Formula	System	Method	Remark	Isotropic hyperfine parameter a for ²⁷Al [MHz]	b(²⁷Al) = (A∥ − A_iso)/2 [MHz]
wurtzite AlN	pair made of a substitutional boron impurity at the aluminum site and a missing nitrogen atom (B_{Al}–V_{N}), charge +2, spin 1/2, about Cs symmetry, nucleus: Al with 3 N at 1.82 to 1.83 Å, 3.45 Å from the atom with the most spin	HSE06	the isotropic part lacks core polarization	4.90	6.89
theta-Al2O3	pair made of a substitutional hafnium impurity at the aluminum site and a missing aluminum atom (Hf_{Al}–V_{Al}), charge +1, spin 3/2, on the Al site with 4 O at a mean 1.77 Å and the Al site with 4 O at a mean 1.77 Å, about Cs symmetry, nucleus: Al with 6 O at 1.87 to 2.00 Å, 1.89 Å from the atom with the most spin, mean of 2 alike	PBEsol on HSE06 geometries	the ground state is unsure; the isotropic part lacks core polarization	-7.09	0.29